Calculated properties

crystal  symmetry  case  theory  remark  result
wet-etch step in which aqueous F⁻ together with NH4⁺ breaks the Si-O bond of Si(OSiH3)2F-OSiH3 (cluster model for SiO2)  -  3 further explicit waters, etchant at 1 mol/L, its parts already together, associative path  PBE0-D3(BJ)/SMD//B3LYP-D4  this method missed its lab check  ΔG(INT3, adduct) vs. separated reactants at 25 °C 64.1 kJ/mol; ΔG for forming the fourth intermediate, an adduct, from the isolated reactants at 25 °C 62.1 kJ/mol; relative Gibbs energy of TS4 (Si-O bond breaking, 25 °C, separated reactants set to zero) 69.3 kJ/mol; Gibbs free energy change from the separated reactants to the product complex at 25 °C 23.5 kJ/mol
RuAl (ruthenium aluminide)  Pm-3m, no. 221  rhenium substitutional on aluminum (Re(Al))  DFT (r2SCAN)  not checked against measurements  relative formation energy of Re (most stable site = 0) under extreme Ru-rich conditions, at which a native defect forms at no energy cost 0.00 eV; relative formation energy of Re (most stable site = 0) under extreme Al-rich conditions, at which a native defect forms at no energy cost 0.00 eV; formation energy relative to the most stable Re site, at the midpoint of the chemical potential range 0.00 eV
amorphous In-Ga-Zn oxide (In:Ga:Zn = 2:3:1)  -  Zn atom (bonded to 4 O at 1.85 to 2.10 Å), defect-free, quenched sample 1  LAK on r2SCAN geometries  such values missed their lab check; a learned potential made the glass  ⁶⁷Zn C_Q -26.7 MHz
beta-Si3N4  P63/m  Ag on Si's site, net spin 2 μB at charge -1 and 1 μB at charge -2  hybrid DFT (HSE06)  such energies were too low in their lab check  vertical optical emission energy, conduction band to defect, charge -1 before capture 3.28 eV; vertical electron photoionization energy of the defect in charge state -2 4.44 eV; vertical photoluminescence energy for hole capture at charge -2 1.32 eV; E_opt (vertical), hole photoionization to the valence band from charge -1 2.49 eV